yttrium scandium aluminum nitride (YScAlN₃) (No. 156), (112̄0) facet, 9.6 Å thick film / GGA-PBE / electron affinity: 2.12 eV
ZnO (zinc oxide), (101̄0)-oriented slab, about 11 Å thick, with nickel in place of the outermost zinc / GGA-PBE / electron affinity: 5.37 eV
(112̄0)-oriented Zn₃SSe₂ surface (No. 156), 6.0 Å thick film / GGA-PBE / electron affinity: 3.75 eV
Ga₄TeSe₃ (No. 10), freestanding sheet, 2-layer-thick film / DFT-LDA / electron affinity: 4.47 eV
GaSe, sheet / WC / electron affinity: 4.01 eV
gallium aluminum phosphide (GaAlP₂) (No. 156), (112̄0) facet, 5.8 Å thick film / GGA-PBEsol / electron affinity: 4.62 eV
(112̄0)-oriented SiGe surface (No. 166), H-terminated 7.9 Å slab / MS2 / electron affinity: 3.31 eV
(100)-oriented BiYO₂Te surface (No. 107), 3.9 Å thick film / GGA-PBEsol / electron affinity: 2.75 eV